## SiO₂(101) surface (α-cristobalite) bearing 4.9 OH/nm² as single silanols, reaction O-Mo(NMe2)3* + H2O → O-Mo(NMe2)2(OH)* + HNMe2 (co-reactant's ligand exchange; following O-H* + Mo(NMe2)4 → O-Mo(NMe2)3* + HNMe2; the grafted Mo is bonded to one O of the surface), 1.63 nm² simulation cell
transition-state theory on ωB97M-V//r²SCAN+rVV10 with a CCSD(T) cluster correction results
remark: r2SCAN+rVV10 missed its lab check on barriers; a lower path may exist; the products lie above the transition state
common logarithm of the rate constant in s⁻¹ for the adsorbed reactant to cross the barrier at 300 °C: 9.9
common logarithm of the rate constant in s⁻¹ for the adsorbed reactant to cross the barrier at 400 °C: 10.1

## BPSG oxide with atomic ratios B/Si = 3/14 and P/Si = 2/14 (simulation cell Si₂₈B₆P₄O₇₅), reaction P-O + NH3 → P-NH2 + H-O of one molecule with one P-O bond, at a representative 1.58 Å P–O bond, with the attacked P coordinated by 4 O, and the leaving O by 1 B and 1 P at 140° to that bond
r²SCAN+rVV10 results
remark: barely checked against measurements; the glass is a bond-switching model; other bonds change too; probably about 0.2 eV too low, to judge by coupled cluster on molecules
ETS (vs. free gas + empty glass): 1.64 eV

## nitrogen incorporated in place of oxygen in the amorphous InGaZnO₄ network, O site originally coordinated by two Ga at 1.83 and 1.85 Å and one Zn at 1.96 Å
HSE06 results
remark: a learned potential made the glass; not checked against measurements, and a related check on crystals missed; one site in one model
ε(−1/+1) − Ev: 1.61 eV

## hydroxylated (-111) surface of monoclinic ZrO₂, with 4.5 bridging OH groups per nm², reaction [C2H5O]* + MoO2Cl2 → Cl* + [C2H5O]MoO2Cl at a full inhibitor layer of ethanol (bound by EtOH + OH* → C2H5O* + H2O; 4.5 per nm²), less one molecule per cell,, 1.33 nm² surface unit cell, gas-phase pressure of 10 Pa
transition-state theory on ωB97M-V//r²SCAN+rVV10 results
remark: not checked against measurements; no saddle was found; the products lie above the transition state; with estimated vibrations
log10(r_net / s⁻¹) per site at 250 °C, competing reactions neglected: 0.7
log10(r_net / s⁻¹) per site at 400 °C, competing reactions neglected: 4.1
log10(r_net / s⁻¹) per site at 550 °C, competing reactions neglected: 4.1

## amorphous oxide of In and Ga in the atomic ratio 3:1, Ga atom (with a share of the trapped electrons; neighbours O at 1.85, 1.89 and 1.90 Å; nearest metal In at 2.50 Å; 2.46 Å from the defect) at interstitial H (charge -1; as a hydroxyl; nearest metals Ga at 2.5 Å, Ga at 2.5 Å, In at 2.5 Å, In at 2.6 Å and In at 2.7 Å)
r2SCAN results
remark: not checked against measurements; a learned potential made the glass; metals trap two of the electrons, and in HSE06 such forms are almost never as stable as charge +1; without the cell's charged background, about 0.2 eV higher per unit of positive charge; with the core hole its sign may differ
Ga 1s binding energy shift without final-state effects, relative to the Ga average in the defect-free film: 0.32 eV
initial-state Ga 1s core-level shift (CLS) from the same atom's binding energy in the pristine structure: 0.29 eV

## otherwise H-covered Si(001)-2×1, with one C atom in the nearest like top site that isn't bonded to the site, reaction SiHCl3(g) → SiHCl2* + Cl* (dissociative adsorption) at the two atoms of one dimer (bare Si and bare Si), 2.36 nm² cell
r²SCAN+rVV10 results
remark: this method missed its lab check on barriers
activation barrier from the adsorbed state: 0.26 eV
transition-state energy relative to the separated reactants: -0.17 eV
barrier for the reverse reaction: 2.28 eV
overall reaction barrier, maximum energy rise from any state to a subsequent state: 0.26 eV

## an isolated pair of neutral C and Re atoms, lowest electronic state found, classical scattering by the repulsive part of the potential, by centre-of-mass energy
scalar-relativistic ωB97M-V results
remark: not checked against measurements
cross section for momentum transfer at an energy of 100 eV: 2.58 Å²
cross section for momentum transfer at an energy of 300 eV: 1.59 Å²
cross section for momentum transfer at an energy of 1000 eV: 0.794 Å²
cross section for momentum transfer at an energy of 3000 eV: 0.373 Å²

## SiClCH₃ on Ir(111)
rev-vdW-DF2 results
remark: this method missed its lab check
formation energy w.r.t. CH₄(g) + SiH₄(g) + HCl(g) + H₂(g): -2.82 eV